First-principles data

Ru2Be3 in P4/mbm
functional: r2SCAN meta-GGA
nearest neighbours (Be–Be): 2.02 Å
nearest neighbours (Ru–Be): 2.22 Å

triclinic CuCoAs2O7 in P1, triclinic
functional: r²SCAN+U
hole mass (at 8° from [011]): 5.9 m_e
hole mass (at 6° from [01−1]): 9.2 m_e
hole mass (at 7° from the normal to the bc plane): 39 m_e

SrZn6Si2 in P4/mmm
functional: r2SCAN meta-GGA
mean Bader charge (Sr): 1.33 e
mean Bader charge (Zn): 0.02 e
mean Bader charge (Si): -0.73 e

tetragonal ordered K2.5Na0.5S2O6Cl in P4/mnc, tetragonal
functional: r2SCAN meta-GGA
quadrupole coupling size (S): 0.623 MHz
highest NQR line (S): 0.312 MHz
field gradient Vzz (Cl): 0.30 ×10²¹ V/m²
field gradient's asymmetry (Cl): 0.00
quadrupole coupling size (Cl): 0.600 MHz
highest NQR line (Cl): 0.300 MHz

TlLu(CO3)2 in C2/c
functional: r²SCAN shifted to the HSE06 gap
onset of direct absorption at 1 per μm: 6.02 eV
computed onset above band gap: 0.23 eV
onset of direct absorption at 10 per μm: 6.16 eV
direct absorption at 589 nm: 0.00 per μm
efficiency of an ideal solar cell 0.5 μm thick by direct absorption: 0.0 %

tetragonal Zr8Cu in I4/mmm, tetragonal
functional: r2SCAN meta-GGA
mean Bader basin volume (Zr): 21.8 Å³
mean Bader basin volume (Cu): 22.7 Å³

LaMgPd in Pnma
functional: r2SCAN meta-GGA
remark: metallic, and in good metals electrons carry most of the heat
bulk over shear modulus: 3.65
longitudinal sound speed: 3.70 km/s
transverse sound speed: 1.66 km/s
mean sound speed: 1.87 km/s
Debye temperature: 193 K
minimum lattice thermal conductivity: 0.47 W/(m K)

Sc5Ir6Al in Immm
functional: r2SCAN meta-GGA
elastic constant (C11): 317 GPa
elastic constant (C12): 134 GPa
elastic constant (C13): 121 GPa
elastic constant (C22): 302 GPa
elastic constant (C23): 132 GPa
elastic constant (C33): 320 GPa

SrLaOsO6 in P-31c
functional: r2SCAN meta-GGA
net magnetic moment: 0.11 μB per atom

cubic SrMn3Cr4O12 in Im-3, cubic
functional: r²SCAN+U
net magnetic moment: 1.15 μB per atom

Tb2Ni3B6 in Cmmm
functional: r2SCAN meta-GGA
shear modulus: 147 GPa
Young's modulus: 353 GPa
Poisson ratio: 0.20
density: 8.01 g/cm³
hydrostatic bulk modulus: 197 GPa
universal anisotropy index: 0.07

monoclinic CsBiFeCl6 in C2, monoclinic
functional: r²SCAN+U+rVV10
band centre from the valence band top (filled shells, Fe 3d): -3.58 eV
electrons per atom (filled shells, Cl 3p): 5.6
band centre from the valence band top (filled shells, Cl 3p): -2.54 eV